Computed values

[r2SCAN] Ga3BAsSb2P (Pm, no. 6): B-site bond length averaged over the 4 nearest neighbours = 2.220 Å
[HSE06] Sc2InBN4 (Pm): B-site bond length averaged over the 4 nearest neighbours = 1.766 Å